We ran WC on HgPbSe (P4/nmm) (remark: doubtful) and found that its optical reflectivity at a wavelength of 589 nm is 59.27 %, its n at 589 nm is 5.181 and its extinction coefficient κ (λ = 589 nm) is 3.561.

We ran rSCAN on trigonal CdGeSe (P3m1, no. 156) and found that its optical reflectivity at a wavelength of 589 nm is 69.70 %, its n at 589 nm is 3.077, its extinction coefficient κ (λ = 589 nm) is 4.899, its n at 193 nm is 0.908 and its extinction coefficient κ (λ = 193 nm) is 1.828.

When Ba4PbSeI2 (P2/m) (-3% biaxial strain in the (001) plane) is calculated with r²SCAN, the optical reflectivity at a wavelength of 589 nm is 23.04 %, the n at 589 nm is 2.470, the extinction coefficient κ (λ = 589 nm) is 0.893, the n at 193 nm is 1.827 and the extinction coefficient κ (λ = 193 nm) is 1.428.

We ran r²SCAN on cubic Ba2ZnSeO6 (Fm-3m, no. 225) and found that its optical reflectivity at a wavelength of 589 nm is 13.86 %, its n at 589 nm is 2.143, its extinction coefficient κ (λ = 589 nm) is 0.269, its n at 193 nm is 2.348 and its extinction coefficient κ (λ = 193 nm) is 0.534.

When tetragonal ZrPt6Cu (P4/mmm, no. 123) (at p = 4 GPa) is calculated with optPBE-vdW, the optical reflectivity at a wavelength of 589 nm is 61.62 %, the n at 589 nm is 4.642, the extinction coefficient κ (λ = 589 nm) is 4.067, the n at 193 nm is 1.369 and the extinction coefficient κ (λ = 193 nm) is 1.883.

We ran HSE06+BSE on orthorhombic YWN3 (Pmc2_1, no. 26) and found that its optical reflectivity at a wavelength of 589 nm is 27.32 % and its n at 589 nm is 3.190.

When cubic PtSbS (P2_13, no. 198) (at p = 2 GPa) is calculated with MS-PBEl, the optical reflectivity at a wavelength of 589 nm is 39.64 %, the n at 589 nm is 3.549, the extinction coefficient κ (λ = 589 nm) is 1.681, the n at 193 nm is 1.874 and the extinction coefficient κ (λ = 193 nm) is 2.152.

We ran GGA-PBEsol on rhombohedral PdAg2Zn2 (R-3m, no. 166) and found that its optical reflectivity at a wavelength of 589 nm is 75.23 %, its n at 589 nm is 1.172, its extinction coefficient κ (λ = 589 nm) is 3.768, its n at 193 nm is 1.312 and its extinction coefficient κ (λ = 193 nm) is 1.498.

When cubic Lu3ScSb4 (Pm-3m, no. 221) (-3% strain applied along the [111] axis) is calculated with rMS-RPBEl, the optical reflectivity at a wavelength of 589 nm is 44.00 %, the n at 589 nm is 3.681, the n at 193 nm is 1.488 and the extinction coefficient κ (λ = 193 nm) is 2.078.

We ran GGA-PBEsol on YHf4Fe5 (P4/mmm) and found that its optical reflectivity at a wavelength of 589 nm is 52.83 %, its n at 589 nm is 3.979, its extinction coefficient κ (λ = 589 nm) is 2.992, its n at 193 nm is 1.515 and its extinction coefficient κ (λ = 193 nm) is 3.050.

When orthorhombic PbGe2Si5 (Pmm2, no. 25) (at p = 6 GPa) is calculated with r²SCAN, the optical reflectivity at a wavelength of 589 nm is 41.33 %, the n at 589 nm is 4.566, the n at 193 nm is 1.019 and the extinction coefficient κ (λ = 193 nm) is 2.800.

We ran GGA-PBEsol on orthorhombic CrRhNi2 (F222, no. 22) ((001) in-plane biaxial strain of +2.4%) (remark: doubtful: it relaxed to a cell whose proportions differ from the given one's by over 8%) and found that its optical reflectivity at a wavelength of 589 nm is 74.06 %, its n at 589 nm is 3.454, its extinction coefficient κ (λ = 589 nm) is 5.780, its n at 193 nm is 0.858 and its extinction coefficient κ (λ = 193 nm) is 1.977.

We ran HSE06+BSE on tetragonal YbFCl (P4/nmm, no. 129) (at p = 3 GPa) and found that its optical reflectivity at a wavelength of 589 nm is 9.652 % and its n at 589 nm is 1.901.

When monoclinic SrO4 (C2/c, no. 15) is calculated with GGA-PBEsol, the optical reflectivity at a wavelength of 589 nm is 80.94 %, the n at 589 nm is 0.061, the extinction coefficient κ (λ = 589 nm) is 0.405, the n at 193 nm is 1.692 and the extinction coefficient κ (λ = 193 nm) is 0.361.

We ran GGA-PBEsol on ZrTaNi2Au2Al2 (P3m1) and found that its optical reflectivity at a wavelength of 589 nm is 51.56 %, its n at 589 nm is 4.344, its extinction coefficient κ (λ = 589 nm) is 2.704, its n at 193 nm is 1.662 and its extinction coefficient κ (λ = 193 nm) is 2.263.

We ran r²SCAN on TiAl3-type Pd3In (+1.2% [100]/[001] shear strain) and found that its optical reflectivity at a wavelength of 589 nm is 62.71 %, its n at 589 nm is 2.405, its extinction coefficient κ (λ = 589 nm) is 3.768, its n at 193 nm is 1.343 and its extinction coefficient κ (λ = 193 nm) is 1.415.

We ran r²SCAN on Cs2N2F (C2/m) and found that its optical reflectivity at a wavelength of 589 nm is 4.589 %, its n at 589 nm is 1.541, its extinction coefficient κ (λ = 589 nm) is 0.064, its n at 193 nm is 1.622 and its extinction coefficient κ (λ = 193 nm) is 0.017.

When Hf4InC2Bi (P-6m2) is calculated with rMS-RPBEl, the optical reflectivity at a wavelength of 589 nm is 49.20 %, the n at 589 nm is 3.093, the extinction coefficient κ (λ = 589 nm) is 2.757, the n at 193 nm is 1.546 and the extinction coefficient κ (λ = 193 nm) is 2.375.

We ran GGA-PBEsol on trigonal ZnO (P3m1, no. 156) and found that its optical reflectivity at a wavelength of 589 nm is 13.99 %, its n at 589 nm is 2.108, its extinction coefficient κ (λ = 589 nm) is 0.380, its n at 193 nm is 2.089, its extinction coefficient κ (λ = 193 nm) is 0.643 and its energy at which optical absorption first reaches 10 per micrometre is 2.346 eV. When ZnO (P63mc) is measured, the refractive index is 2.029 (at 589 nm).

When orthorhombic Co3Pt2PdNi2 (Pmmm, no. 47) is calculated with r²SCAN, the optical reflectivity at a wavelength of 589 nm is 69.13 %, the n at 589 nm is 2.652, the n at 193 nm is 1.150 and the extinction coefficient κ (λ = 193 nm) is 1.657.

We ran OFR2 on rhombohedral Ru2RhNi2Ga5 (R-3m, no. 166) and found that its optical reflectivity at a wavelength of 589 nm is 47.52 %, its n at 589 nm is 2.789, its extinction coefficient κ (λ = 589 nm) is 2.627, its n at 193 nm is 2.525 and its extinction coefficient κ (λ = 193 nm) is 2.317.

We ran GGA-PBEsol on hexagonal Zr3Nb3Ge2Si (P-62m, no. 189) and found that its optical reflectivity at a wavelength of 589 nm is 58.35 %, its n at 589 nm is 3.386, its extinction coefficient κ (λ = 589 nm) is 3.644, its n at 193 nm is 1.940 and its extinction coefficient κ (λ = 193 nm) is 2.116.

We ran AM05 on 4H-Ge (P63/mmc) and found that its optical reflectivity at a wavelength of 589 nm is 49.44 %, its n at 589 nm is 5.041, its extinction coefficient κ (λ = 589 nm) is 1.841, its n at 193 nm is 0.837 and its extinction coefficient κ (λ = 193 nm) is 2.601. As measured, Ge (Fd-3m) has a refractive index of 4 (rounded).

We ran GGA-PBEsol on Ir8Te5S7 (P1) (+2.4% biaxial strain in the (001) plane, other dimensions held) and found that its optical reflectivity at a wavelength of 589 nm is 49.66 %, its n at 589 nm is 4.161, its extinction coefficient κ (λ = 589 nm) is 2.535, its n at 193 nm is 1.684 and its extinction coefficient κ (λ = 193 nm) is 2.102.